Computed values

Q: What does r2SCAN+U give for Mo$_2$Tm$_2$O$_7$ (P1, #1)?
A: The formation enthalpy is -2.94 eV/atom.

Task: estimate the r²SCAN result for Ni2Pd3 (C2/m).
Answer: formation enthalpy 0.02 eV/atom

Q: What does r²SCAN give for Nb$_4$BaO$_6$ (P4/mmm, #123)?
A: The formation enthalpy is -2.67 eV/atom.

Q: What does r2SCAN+U+rVV10 give for MoOF2 (Cmcm)?
A: The formation enthalpy is -2.39 eV/atom.

Q: What does r2SCAN+rVV10 give for SnSr$_3$BaS$_5$ (P1, #1)?
A: The formation enthalpy is -2.06 eV/atom.

Task: estimate the r²SCAN result for BeB2S4 (I-42m).
Answer: formation enthalpy -0.61 eV/atom

Task: estimate the r2SCAN+rVV10 result for Pb$_2$PoTe (P4/mmm, #123).
Answer: formation enthalpy -0.41 eV/atom

Q: What does r2SCANh give for Ti$_2$PoO$_6$ (C2/c, #15)?
A: The formation enthalpy is -2.56 eV/atom.